Q: What does r2SCAN+rVV10 give for a shorted capacitor of tetragonal (P4mm) PbTiO3 (001) between Pt(001) electrodes (16 cation planes thick, ending in TiO2 below and PbO above, fcc Pt strained to fit the film, abrupt single-domain model, polarized away from the top interface, planes counted from the interface that the polarization points away from) (remark: not checked against measurements)?
A: The out-of-plane polar cation-anion offset in cation plane 13 is 0.34 Å, the out-of-plane polar cation-anion offset in cation plane 14 is 0.27 Å, the out-of-plane polar cation-anion offset in cation plane 15 is 0.31 Å and the out-of-plane polar cation-anion offset in cation plane 16 is 0.33 Å.